Simulation summary

| Compound | System | Method | Remark | Average ion-clamped dielectric constant ε∞ |
|---|---|---|---|---|
| La,P-codoped polar orthorhombic HfO₂ (Pca2₁) with 6.25% La and 6.25% P on the cation sites | stress-free, one quasi-random Hf28La2P2O64 cell | r2SCAN | not checked against measurements | 4.52 |
| t-phase (P42/nmc) Hf₀.₅Zr₀.₅O₂ with Gd and Ti dopants on 6.25% and 3.12% of the cation sites and compensating vacancies on 1.56% of the O sublattice | stress-free, one quasi-random Zr15Hf14Gd2TiO63 cell | PBEsol | not checked against measurements | 5.37 |